Computed values

With DFT (PBEsol), we obtain for tetragonal Ga$_2$AlPAs$_2$ (I$\bar{4}$m2) an electron effective mass m* of 0.08 mₑ.
With DFT (PBEsol), we obtain for a selenium atom occupying a bromine lattice site (Se$_{Br}$) in B2 cesium bromide (1 in 16) a net magnetic moment of the simulation cell (spin only) of 0.997 Bohr magnetons and a largest local magnetic moment (spin contribution) of 0.469 Bohr magnetons.